| Formula | Symmetry | Theory | Remark | Net magnetic moment [μB/atom] |
|---|---|---|---|---|
| Li<sub>2</sub>PbO<sub>3</sub> | C2/c | r²SCAN | - | 0.00 |
| LaThCo<sub>4</sub> | R3m | r²SCAN | - | 0.00 |
| PrMnRhSi<sub>2</sub> | I-4m2 | r²SCAN | 4f moments left out | 0.00 |
| GaV<sub>3</sub>O<sub>8</sub> | Cm | r2SCAN+U | the magnetic order is undecided | 0.17 |
| YMgSb | I4/mmm | r2SCAN+rVV10 | - | 0.00 |
| LiZnSb | F-43m | r2SCANh | - | 0.00 |
| B27 YCu | - | r²SCAN | - | 0.00 |
| antiperovskite Sr<sub>3</sub>SbN | Pm-3m | r2SCAN+rVV10 | - | 0.00 |